With r2SCAN, we obtain for GdWB$_4$ (space group P6/mmm, #191) an elastic shear modulus of 203.8 GPa and a Young modulus of 475 GPa.